| compound | space group | system | theory | remark | surface energy [J/m²] |
|---|---|---|---|---|---|
| (010)-oriented CoMoTi surface | Ima2 | 5.8 Å thick film | DFT-PBEsol | - | 2.95 |
| (100)-oriented orthorhombic dicobalt silicide surface | - | 7.2 Å thick film | DFT-PBEsol | - | 2.75 |
| BiSb | P21/m | (010) surface, 8.9 Å film | DFT-PBE | - | 0.30 |
| (110)-oriented SnHgNa2 surface | F-43m | 7.6 Å thick film | PET-MAD-S 1.6 (machine-learned potential) | - | 0.39 |
| (100)-oriented AlIn2NSb2 surface | I-4m2 | 4.1 Å thick film | PET-OMAD-S (machine-learned potential) | - | 0.41 |
| (010)-oriented ordered W0.5Mo0.5 surface | Cmmm | 11.1 Å thick film | DFT-PBEsol | - | 3.36 |
| (001)-oriented nickel monosilicide surface | Pmmn | 18.7 Å thick film | PET-OMAD-S (machine-learned potential) | - | 1.93 |
| Na2Au | I4/mcm | (101) surface, 11.2 Å film | r2SCAN+D3(BJ) | doubtful: it includes the strain energy of another functional's geometry | 0.52 |
| (100)-oriented ordered Hf0.5Zr0.5S2 surface | I-4m2 | 5.1 Å thick film | SCAN | doubtful: it includes the strain energy of another functional's geometry | 0.31 |
| (010)-oriented Mo4V surface | Fmmm | 4.4 Å thick film | MACE-MPA-0 (machine-learned potential) | - | 2.55 |
| (101)-oriented CoTa2 surface | I4/mcm | 7.7 Å thick film | DFT-PBE | - | 2.77 |
| (001)-oriented SnZrO4 surface | I4_1/amd | 5.2 Å thick film | DFT-PBEsol | - | 2.05 |